First-principles data

Crystal	Space group	System	Method	Result
lacroixite (NaAl(PO4)F)	-	hole carriers	HSE06+SOC	Seebeck coefficient at 900 K (doping 1e+18 per cm³) 808 μV/K; Seebeck coefficient at 900 K (doping 1e+19 per cm³) 610 μV/K; Seebeck coefficient at 900 K (doping 1e+20 per cm³) 412 μV/K; Seebeck coefficient at 900 K (doping 1e+21 per cm³) 217 μV/K
Ba4Zr3O10	I4/mmm	holes	HSE06+SOC	Seebeck coefficient at 900 K (doping 1e+18 per cm³) 843 μV/K; Seebeck coefficient at 900 K (doping 1e+19 per cm³) 645 μV/K; Seebeck coefficient at 900 K (doping 1e+20 per cm³) 447 μV/K; Seebeck coefficient at 900 K (doping 1e+21 per cm³) 250 μV/K
triclinic MoSb2O6	P-1, no. 2	hole carriers	HSE06+SOC	Seebeck coefficient at 900 K (doping 1e+18 per cm³) 733 μV/K; Seebeck coefficient at 900 K (doping 1e+19 per cm³) 535 μV/K; Seebeck coefficient at 900 K (doping 1e+20 per cm³) 337 μV/K; Seebeck coefficient at 900 K (doping 1e+21 per cm³) 142 μV/K
monoclinic Ge2TeS2	Cc, no. 9	hole carriers	r2SCAN+SOC	Seebeck coefficient at 900 K (doping 1e+18 per cm³) 714 μV/K; Seebeck coefficient at 900 K (doping 1e+19 per cm³) 522 μV/K; Seebeck coefficient at 900 K (doping 1e+20 per cm³) 325 μV/K; Seebeck coefficient at 900 K (doping 1e+21 per cm³) 140 μV/K
cubic Ga3AlN4	P-43m, no. 215	electrons as charge carriers	HSE06+SOC	Seebeck coefficient at 900 K (doping 1e+18 per cm³) -454 μV/K; Seebeck coefficient at 900 K (doping 1e+19 per cm³) -260 μV/K; Seebeck coefficient at 900 K (doping 1e+20 per cm³) -100 μV/K
monoclinic Ir4Si5	P21/m, no. 11	electrons as charge carriers	HSE06+SOC	Seebeck coefficient at 900 K (doping 1e+18 per cm³) -3 μV/K; Seebeck coefficient at 900 K (doping 1e+19 per cm³) -3 μV/K; Seebeck coefficient at 900 K (doping 1e+20 per cm³) -3 μV/K; Seebeck coefficient at 900 K (doping 1e+21 per cm³) -1 μV/K
hexagonal BaGa(BO3)F2	P63/m, no. 176	hole carriers	HSE06+SOC	Seebeck coefficient at 900 K (doping 1e+18 per cm³) 844 μV/K; Seebeck coefficient at 900 K (doping 1e+19 per cm³) 645 μV/K; Seebeck coefficient at 900 K (doping 1e+20 per cm³) 447 μV/K; Seebeck coefficient at 900 K (doping 1e+21 per cm³) 247 μV/K
cubic BaB6	Pm-3m, no. 221	hole carriers	HSE06+SOC	Seebeck coefficient at 900 K (doping 1e+18 per cm³) -27 μV/K; Seebeck coefficient at 900 K (doping 1e+19 per cm³) 156 μV/K; Seebeck coefficient at 900 K (doping 1e+20 per cm³) 269 μV/K; Seebeck coefficient at 900 K (doping 1e+21 per cm³) 122 μV/K